First-principles data

Crystal, Symmetry, System, Method, Remark, Result
1T-HfTe2, P-3m1, -, PBE, -, density of states within about 0.4 eV of the Fermi level 0.256 states/eV per atom
trigonal AuCuSn₂, "P3̄m1, trigonal", "substitutional mercury impurity at the gold site, x_Hg = 25%", PBEsol, "doubtful: differences from other cells or methods may come from unequal k-meshes, smearings or other settings", density of states within about 0.4 eV of the Fermi level 0.362 states/eV per atom
tetragonal KNa₃Ga₆, "I4mm, tetragonal", -, PBE, -, density of states within about 0.4 eV of the Fermi level 0.139 states/eV per atom
HfZrTiN3, Imm2, "neutral Ti-on-Hf antisite, 30-atom cell", r2SCAN, -, density of states within about 0.4 eV of the Fermi level 0.398 states/eV per atom
cubic tellurium, "Pm3̄m, cubic", -, PBEsol, -, density of states within about 0.4 eV of the Fermi level 0.568 states/eV per atom
L12 AlFe3, Pm-3m, "neutral Al vacancy, 32-atom cell", PBEsol, -, density of states within about 0.4 eV of the Fermi level 0.788 states/eV per atom; spin polarisation near the Fermi level -21.34 %; largest spin moment on one atom 2.347 μB
monoclinic TaWS₄, "C2/m, monoclinic", -, PBE+D3(BJ), -, density of states within about 0.4 eV of the Fermi level 0.403 states/eV per atom
Mo2WGeSi5, Cm, -, PBEsol, -, density of states within about 0.4 eV of the Fermi level 0.146 states/eV per atom; energy of mixing from W3GeSi5 and Mo3GeSi5 in the Cm structure -3.993 meV/atom
rhombohedral BaPb₃, "R3̄m, rhombohedral", -, r2SCAN, -, density of states within about 0.4 eV of the Fermi level 0.478 states/eV per atom
rhombohedral TaNbCN, "R3m, rhombohedral", "substitutional phosphorus impurity at the carbon site, substitution level 1/7", LDA, -, density of states within about 0.4 eV of the Fermi level 0.383 states/eV per atom
orthorhombic MnFeCo₂Ni₄, "Pmm2, orthorhombic", "substitutional copper impurity at the cobalt site (next to 2 Co, 2 Fe, 2 Mn and 6 Ni), x_Cu = 25%", PBE, -, density of states within about 0.4 eV of the Fermi level 0.899 states/eV per atom; spin polarisation near the Fermi level -24.38 %; net spin moment of the cell 20.92 μB; largest spin moment on one atom 3.218 μB
rhombohedral Ti₂CrWC₄, "R3̄m, rhombohedral", -, PBE, -, density of states within about 0.4 eV of the Fermi level 0.498 states/eV per atom; highest zone-centre vibration of the computed cell 721.2 cm⁻¹
BaNi2Al9, P6/mmm, -, r2SCAN, -, density of states within about 0.4 eV of the Fermi level 0.325 states/eV per atom
trigonal tungsten semicarbide, "P3̄1m, trigonal", -, LAK, -, density of states within about 0.4 eV of the Fermi level 0.533 states/eV per atom
tetragonal Zn₃BN₃, "P4/mmm, tetragonal", -, PBEsol, -, density of states within about 0.4 eV of the Fermi level 0.052 states/eV per atom
trigonal WTaSe₂Te₂, "P3m1, trigonal", -, optB88-vdW, -, density of states within about 0.4 eV of the Fermi level 0.418 states/eV per atom
trigonal SnPt₂Se₆, "P3̄m1, trigonal", -, r²SCAN+D3(BJ), -, density of states within about 0.4 eV of the Fermi level 0.112 states/eV per atom
cubic HfTi₃N₄, "Pm3̄m, cubic", "neutral titanium-on-hafnium antisite, 32 atoms per supercell", LAK, -, density of states within about 0.4 eV of the Fermi level 0.405 states/eV per atom
tetragonal WMoN, "I4₁md, tetragonal", "substitutional boron impurity at the nitrogen site, x_B = 25%", LDA, -, density of states within about 0.4 eV of the Fermi level 0.483 states/eV per atom
orthorhombic AgCuAs₂Te₂, "Pmn2₁, orthorhombic", "substitutional bromine impurity at the tellurium site (next to 3 Ag and 1 As), substitution level 1/8", AM05, -, density of states within about 0.4 eV of the Fermi level 0.297 states/eV per atom
trigonal CoNiCu₂Al₆, "P3m1, trigonal", -, LDA, -, density of states within about 0.4 eV of the Fermi level 0.236 states/eV per atom
monoclinic PtPdNi₂Si₄, "Pm, monoclinic", -, r2SCAN, -, density of states within about 0.4 eV of the Fermi level 0.278 states/eV per atom
tetragonal IrCoAl₂, "P4/mmm, tetragonal", "substitutional gallium impurity at the aluminum site, x_Ga = 6.25%", PBEsol, -, density of states within about 0.4 eV of the Fermi level 0.328 states/eV per atom; spin polarisation near the Fermi level 10.34 %; net spin moment of the cell 1.519 μB; largest spin moment on one atom 0.242 μB
rhombohedral Mn₂Co₄TlGa, "R3̄m, rhombohedral", "substitutional iron impurity at the manganese site, substitution level 1/8", r2SCAN, doubtful, density of states within about 0.4 eV of the Fermi level 0.756 states/eV per atom; spin polarisation near the Fermi level -36.65 %